Simulation summary

Ge on Si's site next to S on O's site in alpha-quartz SiO2 (P3221) (charge -1, spin 1/2, about C1 symmetry, nucleus: S with 1 Si at 2.03 Å and 1 Ge at 2.39 Å, part of the defect, 2.39 Å from the atom with the most spin) was studied in HSE06 hybrid DFT (remark: a lower, rearranged state exists; the isotropic part lacks core polarization), where its ³³S HFC tensor principal component (smallest in magnitude) equals 16.7 MHz, its intermediate-magnitude principal value of the ³³S hyperfine tensor equals 16.9 MHz and its largest-magnitude principal component of A(³³S) equals 115 MHz.